Calculated properties

When Y2HfTiO7 [Cm] is calculated with r2SCAN, the calculated energy gap is 4.73 eV. We ran RPBE on a sheet of MnBi2Te4 (+3% biaxial strain in its plane) and found that its EA is 4.34 eV.